Simulation summary

tetragonal AgPd₃La₂Sb₄ [No. 115] by r²SCAN => colour CIELAB (L*) 76, colour CIELAB (a*) -1, colour CIELAB (b*) 1, colour CIELAB (C*) 1
Rb2ThCl8 [C2/m] by r2SCAN+rVV10 => formation energy -2.04 eV/atom
Y6InP2S3 [C2/m] by r²SCAN => colour CIELAB (L*) 62, colour CIELAB (a*) 4, colour CIELAB (b*) 2, colour CIELAB (C*) 5
rhombohedral Ag₃Cs₃Sb₂ [No. 166] by r2SCAN+rVV10 => shear modulus 7.8 GPa, Young's modulus 20.6 GPa, Poisson ratio 0.33, density 5.54 g/cm³, hydrostatic bulk modulus 19.8 GPa, universal anisotropy index 2.1
orthorhombic ZnSc₂ [No. 62] by r²SCAN => interband ε2 (3 eV) 11, interband ε2 (5 eV) 4.0
orthorhombic Rh₂PdCoO₆ [No. 65] by r2SCAN+U => resistivity times mean free path along worst axis 45.3 ×10⁻¹⁶ Ω m², spin polarisation of current 14 %
Tl2NbI4Br2 [C2/m] by HSE06 => sizes of the largest moments within atomic spheres (Nb) 0.67 μB
Pb10ZnCr6Si2O32F2 [P-1] by r²SCAN => mean Bader basin volume (Pb) 21.7 Å³, mean Bader basin volume (Zn) 8.6 Å³, mean Bader basin volume (Cr) 7.1 Å³, mean Bader basin volume (Si) 2.9 Å³, mean Bader basin volume (O) 15.2 Å³, mean Bader basin volume (F) 13.2 Å³
orthorhombic ordered Na₂AuSb₀.₅P₀.₅ [No. 38] by r²SCAN => nearest neighbours (Au–P) 2.39 Å, nearest neighbours (Au–Sb) 2.69 Å, nearest neighbours (Na–P) 3.03 Å, nearest neighbours (Na–Sb) 3.07 Å
cubic ScBiSr₂O₆ [No. 225] by r²SCAN => field gradient Vzz (Sr) 0.00 ×10²¹ V/m², field gradient Vzz (Bi) 0.00 ×10²¹ V/m², field gradient Vzz (Sc) 0.00 ×10²¹ V/m², field gradient Vzz (O) 7.41 ×10²¹ V/m², field gradient's asymmetry (O) 0.00, quadrupole coupling size (O) 4.59 MHz
monoclinic Zr₃Hf₂ScN₆ [No. 12] by r²SCAN => interband ε2 (3 eV) 0.88, interband ε2 (5 eV) 4.2
triclinic CuAg₂KCl₆ [No. 1] by r2SCAN+U+rVV10 => states at the Fermi level per eV per atom of its element (Ag 4d) 0.56, states at the Fermi level per eV per atom of its element (Cu 3d) 0.050, states at the Fermi level per eV per atom of its element (Cl 3p) 0.29
orthorhombic InMg₂SbN₄ [No. 31] by r2SCAN with spin–orbit coupling => valence spin splitting 4 meV, valence spin splitting coefficient α 0.07 eV Å, conduction spin splitting 0.00 meV
orthorhombic Al₂AuZr [No. 63] by r²SCAN => unscreened plasma energy of free electrons 3.79 eV, least unscreened plasma energy over polarisations 3.51 eV, lowest plasmon 15.56 eV, sunlight absorbed by an opaque piece 45 %, daylight through a 10 nm film 23 %, width of hyperbolic range 0.00 eV
monoclinic Cs₆H₃Br₂Cl [No. 12] by r2SCAN+rVV10 shifted to the HSE06 gap => refractive index at 589 nm (along b) 1.67, refractive index at 589 nm (at 48° from a) 1.68, refractive index at 589 nm (at 34° from c) 1.69
monoclinic C₁₁H₉AgCl₄N₂O₂ [No. 4] by r2SCAN+rVV10 => electrons per atom (filled shells, Ag 4d) 9.8, band centre from the valence band top (filled shells, Ag 4d) -2.46 eV, electrons per atom (filled shells, C 2p) 2.6, band centre from the valence band top (filled shells, C 2p) -6.21 eV, electrons per atom (filled shells, O 2p) 4.7, band centre from the valence band top (filled shells, O 2p) -3.49 eV